First-principles data

D022 vanadium trialuminide, +3.6% biaxial (001) strain at constant perpendicular cell length / DFT (PBEsol) / lowest optical phonon at the zone centre (negative if imaginary) 202.0 cm⁻¹
SnMoS4 (space group P-6m2), +2% biaxial (0001) strain at constant perpendicular cell length / DFT-LDA / lowest optical phonon at the zone centre (negative if imaginary) -45.87 cm⁻¹